Computed values

Q: What does r²SCAN give for Cu8Zn2Al (space group C2/m)?
A: The plasma frequency ωp is 8.15 eV, the rms electron group velocity at EF is 10.8 ×10⁵ m/s, the product of electrical resistivity ρ and carrier mean free path λ is 8.27 ×10⁻¹⁶ Ω m², the ħω_p,min is 7.73 eV, the largest intraband plasma frequency is 8.39 eV and the resistivity scaling figure of merit ρλ for the best axis is 7.83 ×10⁻¹⁶ Ω m².